Calculated properties

Q: What does DFT-HSE06 give for selenium atom replacing tin in a free-standing 1T-SnSe2 monolayer (remark: the defect holds the carrier little better than the perfect sheet does; one charge is never the lowest in HSE06 (negative U); such values missed their lab check)?
A: The transition level above valence band (+1/0) is -0.18 eV, the transition level below conduction band (+1/0) is 1.70 eV and the transition level relative to the vacuum level (+1/0) is -6.76 eV.

Task: estimate the PBE0-D3(BJ)//ωB97X-D3(BJ) result for the gas-phase dissociative ionization e⁻ + CuBr → Cu + Br⁺ + 2 e⁻ (remark: not checked against measurements; includes a large, rough spin-orbit shift).
Answer: thermochemical threshold energy at 0 K 14.95 eV

Task: estimate the DFT-r2SCAN result for W migration by the vacancy mechanism in Ta4N3 in I4/mmm (an ordered alloy, on Ta's site, paired with a vacancy of Ta) (remark: not checked against measurements).
Answer: solute-vacancy binding energy (positive if they attract) 0.09 eV

Task: estimate the LAK on r2SCAN geometries result for an O atom (bonded to 2 In, 1 Ga and 1 Zn; 3.50 Å from the defect) at interstitial H (charge -1; as a hydroxyl; nearest metals Zn at 2.3 Å, Ga at 2.4 Å, Zn at 2.7 Å, In at 2.8 Å and Ga at 2.8 Å) in amorphous In-Ga-Zn oxide (In:Ga:Zn = 3:1:2) (remark: such values missed their lab check; a learned potential made the glass; it may ionize in a larger cell; metals trap two of the electrons, and in HSE06 such forms are almost never as stable as charge +1; includes a lasting rearrangement of the glass).
Answer: quadrupole coupling C_Q of ¹⁷O -1.84 MHz